DD-PBE0 on HSE06 geometries run on diamond-cubic Ge (Fd-3m), S on Ge's site next to a vacancy of Ge, at the measured lattice, charge -1, spin 1/2, about Cs symmetry, nucleus: Ge with 4 Ge at 2.45 to 2.46 Å, 4.28 Å from the atom with the most spin, mean of 2 alike (remark: probably depends on the cell's size; sensitive to the k-mesh; the isotropic part lacks core polarization) finished: a_iso(⁷³Ge) = -4.43 MHz, ⁷³Ge axial hyperfine parameter b (defined by A∥ = a + 2b) = -1.24 MHz